- SiH3CH3(ads) on NbSi2(10-12) with Si termination: optB88-vdW//rev-vdW-DF2 (remark: the same calculation in rev-vdW-DF2 missed its lab check on binding energies) ΔG_ads (harmonic approximation, 200 °C, 10 Pa) 0.50 eV, ΔG_ads (harmonic approximation, 300 °C, 10 Pa) 0.75 eV, ΔG_ads (harmonic approximation, 400 °C, 10 Pa) 1.00 eV
- SiF4 adsorbed on the Co/Si termination of CoSi2(110): rev-vdW-DF2 (remark: this method missed its lab check on binding energies) ΔG_ads (harmonic approximation, 200 °C, 10 Pa) 0.85 eV, ΔG_ads (harmonic approximation, 300 °C, 10 Pa) 1.06 eV, ΔG_ads (harmonic approximation, 400 °C, 10 Pa) 1.27 eV
- Si2H6 on Mo(111): optB88-vdW//rev-vdW-DF2 (remark: the same calculation in rev-vdW-DF2 missed its lab check on binding energies; some starts fell apart, so it may be short-lived) ΔG_ads (harmonic approximation, 200 °C, 10 Pa) -0.68 eV, ΔG_ads (harmonic approximation, 300 °C, 10 Pa) -0.42 eV, ΔG_ads (harmonic approximation, 400 °C, 10 Pa) -0.16 eV
- MoI3 adsorbed on Si-terminated tetragonal MoSi2(112): rev-vdW-DF2 (remark: this method missed its lab check on binding energies) ΔG_ads (harmonic approximation, 200 °C, 10 Pa) -4.07 eV, ΔG_ads (harmonic approximation, 300 °C, 10 Pa) -3.77 eV, ΔG_ads (harmonic approximation, 400 °C, 10 Pa) -3.47 eV
- O2 on Ru(10-11): r²SCAN+rVV10//rev-vdW-DF2 (remark: the same calculation in rev-vdW-DF2 missed its lab check on binding energies; some starts fell apart, so it may be short-lived) ΔG_ads (harmonic approximation, 200 °C, 10 Pa) -1.20 eV, ΔG_ads (harmonic approximation, 300 °C, 10 Pa) -0.96 eV, ΔG_ads (harmonic approximation, 400 °C, 10 Pa) -0.72 eV
- HfI3 adsorbed on Si-terminated HfSi(210) (axes b < c < a): r²SCAN+rVV10//rev-vdW-DF2 (remark: the same calculation in rev-vdW-DF2 missed its lab check on binding energies) ΔG_ads (harmonic approximation, 200 °C, 10 Pa) -3.10 eV, ΔG_ads (harmonic approximation, 300 °C, 10 Pa) -2.81 eV, ΔG_ads (harmonic approximation, 400 °C, 10 Pa) -2.53 eV
- Al/Ni-terminated NiAl(110) slab with adsorbed Al(iPr-amd)Cl2, iPr-amd: N,N'-diisopropylacetamidinate: optB88-vdW//rev-vdW-DF2 (remark: the same calculation in rev-vdW-DF2 missed its lab check on binding energies) ΔG_ads (harmonic approximation, 200 °C, 10 Pa) 0.28 eV, ΔG_ads (harmonic approximation, 300 °C, 10 Pa) 0.61 eV, ΔG_ads (harmonic approximation, 400 °C, 10 Pa) 0.93 eV
- Hacac/Pt(111), Hacac: acetylacetone (enol): optB88-vdW//rev-vdW-DF2 (remark: the same calculation in rev-vdW-DF2 missed its lab check on binding energies) ΔG_ads (harmonic approximation, 200 °C, 10 Pa) 0.27 eV, ΔG_ads (harmonic approximation, 300 °C, 10 Pa) 0.57 eV, ΔG_ads (harmonic approximation, 400 °C, 10 Pa) 0.88 eV
- SiH2I2* on Si-terminated IrSi(011) (setting with b < a < c): r²SCAN+rVV10//rev-vdW-DF2 (remark: the same calculation in rev-vdW-DF2 missed its lab check on binding energies; some starts fell apart, so it may be short-lived) ΔG_ads (harmonic approximation, 200 °C, 10 Pa) 0.41 eV, ΔG_ads (harmonic approximation, 300 °C, 10 Pa) 0.67 eV, ΔG_ads (harmonic approximation, 400 °C, 10 Pa) 0.92 eV
- AlHBr2 adsorbed on an aluminum-terminated γ-TiAl(110) slab: rev-vdW-DF2 (remark: this method missed its lab check on binding energies) ΔG_ads (harmonic approximation, 200 °C, 10 Pa) -0.76 eV, ΔG_ads (harmonic approximation, 300 °C, 10 Pa) -0.50 eV, ΔG_ads (harmonic approximation, 400 °C, 10 Pa) -0.23 eV
- atomic Cl adsorbed on Rh(111): rev-vdW-DF2 (remark: this method missed its lab check on binding energies) ΔG_ads (harmonic approximation, 200 °C, 10 Pa) -2.59 eV, ΔG_ads (harmonic approximation, 300 °C, 10 Pa) -2.38 eV, ΔG_ads (harmonic approximation, 400 °C, 10 Pa) -2.17 eV
- CH3NC(CH3)NCH2–ScSi(010) adsorption system (scandium/silicon surface termination, Miller indices in the c < a < b setting): r²SCAN+rVV10//rev-vdW-DF2 (remark: the same calculation in rev-vdW-DF2 missed its lab check on binding energies; the program warned about an electronic state) ΔG_ads (harmonic approximation, 200 °C, 10 Pa) -2.09 eV, ΔG_ads (harmonic approximation, 300 °C, 10 Pa) -1.79 eV, ΔG_ads (harmonic approximation, 400 °C, 10 Pa) -1.50 eV